Computed values

We ran HSE03 on As$_3$Pd$_4$Sr$_2$ [I$\bar{4}$m2, tetragonal] and found that its electronic DOS in a window of about ±0.4 eV centered on the Fermi energy is 0.322 states/eV per atom.